According to r2SCAN+rVV10, TiVMoTe6 [Cm] (remark: doubtful: the cell and its end members may not have kept one structure) has an excess enthalpy over a mechanical mixture of C2/m V2MoTe6 and C2/m Ti2MoTe6 of 6.466 meV per atom.